First-principles data

Calculations on B4C (010) (Cm) with a LiC (101) (Immm) overlayer with r2SCAN+rVV10 yield a shortest distance across of 1.54 Å. With r2SCAN+rVV10, we obtain for CsAu (110) (Pm-3m) with an IrO2 (101) (P42/mnm) overlayer a shortest distance across of 2.64 Å and an interface dipole of 2.81 eV. Calculations on KLaTe2 (0001) (R-3m) with an Ag (110) (Fm-3m) overlayer, coincidence cell 3 with r2SCAN+rVV10 yield a shortest distance across of 2.98 Å and an interface dipole of 1.58 eV. Calculations on Ca2SiO4 (010) (Pnma) with a ScAl3 (111) (Pm-3m) overlayer, coincidence cell 2 with r2SCAN+rVV10 yield a shortest distance across of 1.82 Å and an interface dipole of 2.01 eV. Calculations on Fm-3m Pb(100) on C2/m AlNbO4(20-1), fit 2 with r2SCAN+rVV10 yield a shortest distance across of 3.03 Å and an interface dipole of -0.400 eV. With r2SCAN+rVV10, we obtain for MgCN2 (01-12) (R-3m) with a TaO2 (100) (P42/mnm) overlayer a shortest distance across of 1.95 Å and an interface dipole of 2.01 eV. With r2SCAN+rVV10, we obtain for SrMoO4 (001) (I41/a) with a Bi (0001) (R-3m) overlayer a shortest distance across of 3.13 Å and an interface dipole of -0.112 eV. With r2SCAN+rVV10, we obtain for Sr3V2O8 (0001) (R-3m) with a NbGe2 (0001) (P6222) overlayer a shortest distance across of 2.19 Å and an interface dipole of 3.09 eV. Calculations on GeAsSe (001) (Pnna) with a ZrH2 (112) (I4/mmm) overlayer with r2SCAN+rVV10 yield a shortest distance across of 2.62 Å and an interface dipole of -1.56 eV. With r2SCAN+rVV10, we obtain for P-6m2 TaN(10-11) on P-421m BaSe3(100), fit 4 a shortest distance across of 2.39 Å and an interface dipole of -1.32 eV. Calculations on Sb2Te2Se (0001) (R-3m) with an Al (111) (Fm-3m) overlayer with r2SCAN+rVV10 yield a shortest distance across of 2.96 Å and an interface dipole of -0.172 eV. Calculations on LaN (100) (Fm-3m) with a Ni3S2 (10-11) (R32) overlayer with r2SCAN+rVV10 yield a shortest distance across of 1.78 Å and an interface dipole of 1.92 eV. With r2SCAN+rVV10, we obtain for SnTe (100) (Fm-3m) with a Pb (100) (Fm-3m) overlayer a shortest distance across of 3.18 Å and an interface dipole of -0.260 eV. With r2SCAN+rVV10, we obtain for TmN (100) (Fm-3m) with a LaAlO3 (01-12) (R-3c) overlayer a shortest distance across of 2.19 Å. With r2SCAN+rVV10, we obtain for PbZrO3 (001) (Pbam) with a Sr2Nb5O9 (001) (P4/mmm) overlayer a shortest distance across of 2.07 Å and an interface dipole of -1.06 eV. With r2SCAN+rVV10, we obtain for ThSiO4 (100) (I41/amd) with a Zn (0001) (P63/mmc) overlayer a shortest distance across of 2.11 Å and an interface dipole of 0.520 eV. Calculations on AlInN2 (100) (Pmc21) [wurtzite (11-20)] with a Pb (100) (Fm-3m) overlayer with r2SCAN+rVV10 yield a shortest distance across of 2.33 Å and an interface dipole of -0.133 eV. Calculations on AgInO2 (01-12) (R-3m) with a Ta2Se3 (10-1) (P21/m) overlayer with r2SCAN+rVV10 yield a shortest distance across of 2.24 Å and an interface dipole of -0.164 eV. Calculations on HfO2 (110) (Pca21) with an Au (111) (Fm-3m) overlayer, coincidence cell 3 with r2SCAN+rVV10 yield a shortest distance across of 2.33 Å and an interface dipole of 1.18 eV. With r2SCAN+rVV10, we obtain for B6As (10-11) (R-3m) with a FeRh (110) (Pm-3m) overlayer a shortest distance across of 2.27 Å and an interface dipole of -0.656 eV. Calculations on BiOBr (001) (P4/nmm) with a Ta (110) (Im-3m) overlayer with r2SCAN+rVV10 yield a shortest distance across of 2.74 Å and an interface dipole of 0.423 eV. With r2SCAN+rVV10, we obtain for HgCdTe2 (112) (P-4m2) [zincblende (110)] with a MnIr (112) (P4/mmm) overlayer a shortest distance across of 2.65 Å and an interface dipole of 0.00817 eV. Calculations on As2Te3 (001) (C2/m) with a CoSi2 (110) (Fm-3m) overlayer with r2SCAN+rVV10 yield a shortest distance across of 2.24 Å and an interface dipole of 0.543 eV. Calculations on C2/m CuAl(11-2) on P42/mnm GeO2(110) with r2SCAN+rVV10 yield a shortest distance across of 1.79 Å and an interface dipole of -1.70 eV. With r2SCAN+rVV10, we obtain for Sr3As4 (010) (Fdd2) with a TiN (100) (Fm-3m) overlayer a shortest distance across of 2.75 Å and an interface dipole of 0.100 eV. Calculations on Dy2O3 (110) (Ia-3) with an Al (100) (Fm-3m) overlayer with r2SCAN+rVV10 yield a shortest distance across of 1.80 Å and an interface dipole of 2.69 eV. Calculations on MgSc2S4 (110) (Fd-3m) with an Au (111) (Fm-3m) overlayer with r2SCAN+rVV10 yield a shortest distance across of 2.40 Å and an interface dipole of 0.345 eV. With r2SCAN+rVV10, we obtain for P213 CoSi(111) on Fm-3m Na2Se(111) a shortest distance across of 2.42 Å and an interface dipole of 2.07 eV. With r2SCAN+rVV10, we obtain for Ba3V2O8 (0001) (R-3m) with an Al (111) (Fm-3m) overlayer a shortest distance across of 1.90 Å and an interface dipole of 3.56 eV. Calculations on GeTe (100) (Fm-3m) with a Zr2Si (001) (I4/mcm) overlayer with r2SCAN+rVV10 yield a shortest distance across of 2.45 Å and an interface dipole of -0.225 eV. Calculations on Pm-3m NdCd(111) on P-3m1 SrMg2N2(0001) with r2SCAN+rVV10 yield a shortest distance across of 2.35 Å and an interface dipole of 0.444 eV. With r2SCAN+rVV10, we obtain for GaN (11-20) (P63mc) with a FePt (001) (P4/mmm) overlayer a shortest distance across of 1.98 Å and an interface dipole of 0.385 eV.